compound	space group	method	result
monoclinic InB₃NP₃	Pm	PBEsol	density of states within about 0.2 eV of the Fermi energy 0.198 states/eV per atom
orthorhombic Al₆NiCo₃	Amm2	PBEsol	formation energy per atom -0.49 eV/atom
Zr2CoSb	P21/m	HISS	volume 19.5 Å³/atom
tetragonal RbCsH₂	P4/mmm	PBEsol	formation energy per atom -0.16 eV/atom